Simulation summary

According to DFT (r2SCAN), tetragonal ZrNbGe (zirconium niobium germanide) in I4/mmm has a plasma frequency of 4.49 eV, a rms Fermi velocity of 5.58 ×10⁵ m/s, a resistivity times mean free path of 14.5 ×10⁻¹⁶ Ω m², a lowest plasma frequency of 3.55 eV, a highest plasma frequency of 4.89 eV and a resistivity times mean free path along best axis of 12.8 ×10⁻¹⁶ Ω m².